{"compound": "alpha-GaN", "system": "Sb_{N}, charge +2, spin 1, about C1 symmetry, nucleus: Ga with 3 N at 1.91 Å and 1 Sb at 2.55 Å, 2.55 Å from the atom with the most spin", "method": "r2SCAN on HSE06 geometries", "remark": "the ground state is unsure", "nuclear quadrupole coupling constant (NQCC) of gallium-69 [MHz]": 55.7, "integrated spin magnetization in the atom's Voronoi volume [electrons]": 0.065}